## zinc at a Σ5 coincidence-site-lattice symmetric tilt boundary in fcc Ir, (210) plane and [001] tilt axis, solute concentration per unit boundary area: 1.21 nm⁻²
r²SCAN results
remark: this method missed its lab check
segregation energy at the most stable site, relative to the most stable site in bulk Ir (negative = bound): -0.37 eV